First-principles data

InGaAl4P6 (space group C222), +0.75% uniaxial strain along [010] by PBEsol (remark: doubtful) -> mean electron effective mass 0.36 m_e
TaNb₂Ru₃ intermetallic (space group P4/mmm, #123) by PBE -> formation energy -0.24 eV/atom